First-principles data

DFT (r2SCAN) predicts that IrSnY2 (P4/mmm, no. 123) has an electrons per atom (filled shells, Y 4d) of 2.1, a band centre from the Fermi level (filled shells, Y 4d) of -2.74 eV, an electrons per atom (filled shells, Ir 5d) of 8.0, a band centre from the Fermi level (filled shells, Ir 5d) of -2.74 eV, an electrons per atom (filled shells, Sn 5s) of 1.4 and a band centre from the Fermi level (filled shells, Sn 5s) of -7.54 eV.
DFT (r2SCAN) gives AgAuCa4Pt2 (R-3m, no. 166) an electrons per atom (filled shells, Pt 5d) of 9.5, a band centre from the Fermi level (filled shells, Pt 5d) of -2.82 eV, an electrons per atom (filled shells, Ag 4d) of 9.9, a band centre from the Fermi level (filled shells, Ag 4d) of -5.30 eV, an electrons per atom (filled shells, Au 5d) of 9.8 and a band centre from the Fermi level (filled shells, Au 5d) of -4.98 eV.
r²SCAN+rVV10 gives β-ammonium carbamate (NH4CH2O2N) an electrons per atom (filled shells, N 2p) of 4.2 and a band centre from the valence band top (filled shells, N 2p) of -5.78 eV.
r²SCAN+rVV10 predicts that K2TlLaCl6 (P21/c) has an electrons per atom (filled shells, La 4f) of 0.2, a band centre from the valence band top (filled shells, La 4f) of -1.31 eV, an electrons per atom (filled shells, Cl 3p) of 5.6 and a band centre from the valence band top (filled shells, Cl 3p) of -1.60 eV.
r²SCAN+U predicts that Al9CrO12(BO3)2 (P1) has an electrons per atom (filled shells, Al 3p) of 0.7, a band centre from the valence band top (filled shells, Al 3p) of -4.66 eV, an electrons per atom (filled shells, Cr 3d) of 4.1, a band centre from the valence band top (filled shells, Cr 3d) of -1.96 eV, an electrons per atom (filled shells, B 2p) of 1.0 and a band centre from the valence band top (filled shells, B 2p) of -5.81 eV.
DFT (r2SCAN) gives Ir3Lu2Si5 (Ibam, no. 72) an electrons per atom (filled shells, Si 3p) of 2.8 and a band centre from the Fermi level (filled shells, Si 3p) of -4.50 eV.
DFT (r2SCAN) gives AlHfNiZn (F-43m, no. 216) an electrons per atom (filled shells, Al 3p) of 2.8 and a band centre from the Fermi level (filled shells, Al 3p) of -3.93 eV.
DFT (r2SCAN) predicts that Ag3Ge2SiY3 (P-62m, no. 189) has an electrons per atom (filled shells, Ge 4p) of 3.3, a band centre from the Fermi level (filled shells, Ge 4p) of -2.51 eV, an electrons per atom (filled shells, Si 3p) of 3.4 and a band centre from the Fermi level (filled shells, Si 3p) of -2.78 eV.
DFT (r2SCAN) gives Ga3NbNi12 (P4/mmm, no. 123) an electrons per atom (filled shells, Ga 4p) of 2.5 and a band centre from the Fermi level (filled shells, Ga 4p) of -4.32 eV.
DFT (r2SCAN) predicts that Pt2Cu3Ga8 (Cmmm) has an electrons per atom (filled shells, Pt 5d) of 8.9, a band centre from the Fermi level (filled shells, Pt 5d) of -4.19 eV, an electrons per atom (filled shells, Cu 3d) of 9.7, a band centre from the Fermi level (filled shells, Cu 3d) of -3.72 eV, an electrons per atom (filled shells, Ga 4s) of 1.1 and a band centre from the Fermi level (filled shells, Ga 4s) of -6.86 eV.
r²SCAN+U+rVV10 gives C5H6N2NiO6 (P-1) an electrons per atom (filled shells, Ni 3d) of 8.2, a band centre from the valence band top (filled shells, Ni 3d) of -2.40 eV, an electrons per atom (filled shells, C 2p) of 2.4, a band centre from the valence band top (filled shells, C 2p) of -5.47 eV, an electrons per atom (filled shells, O 2p) of 4.9 and a band centre from the valence band top (filled shells, O 2p) of -3.77 eV.
DFT (r2SCAN) predicts that Fe4Ga8La (I4/mmm, no. 139) has an electrons per atom (filled shells, La 5d) of 2.5, a band centre from the Fermi level (filled shells, La 5d) of -2.80 eV, an electrons per atom (filled shells, La 4f) of 0.2, a band centre from the Fermi level (filled shells, La 4f) of -1.59 eV, an electrons per atom (filled shells, Fe 3d) of 6.8 and a band centre from the Fermi level (filled shells, Fe 3d) of -2.35 eV.
DFT (r2SCAN) predicts that Sc2ZrRu2 (Cmmm) has an electrons per atom (filled shells, Sc 3d) of 1.7, a band centre from the Fermi level (filled shells, Sc 3d) of -1.77 eV, an electrons per atom (filled shells, Zr 4d) of 2.9, a band centre from the Fermi level (filled shells, Zr 4d) of -2.83 eV, an electrons per atom (filled shells, Ru 4d) of 7.5 and a band centre from the Fermi level (filled shells, Ru 4d) of -2.44 eV.
DFT (r2SCAN) gives Au7LaZn5 (Imm2, no. 44) an electrons per atom (filled shells, Zn 3d) of 10 and a band centre from the Fermi level (filled shells, Zn 3d) of -7.79 eV.
r²SCAN+rVV10 predicts that HfSe5 (Cmcm) has an electrons per atom (filled shells, Hf 5d) of 2.9, an electrons per atom (filled shells, Se 4p) of 4.2 and a band centre from the Fermi level (filled shells, Se 4p) of -3.53 eV.
DFT (r2SCAN) gives AlAu4Zn5 (C2/m, no. 12) an electrons per atom (filled shells, Au 5d) of 9.7, a band centre from the Fermi level (filled shells, Au 5d) of -5.51 eV, an electrons per atom (filled shells, Zn 3d) of 10, a band centre from the Fermi level (filled shells, Zn 3d) of -8.08 eV, an electrons per atom (filled shells, Al 3p) of 3.0 and a band centre from the Fermi level (filled shells, Al 3p) of -4.56 eV.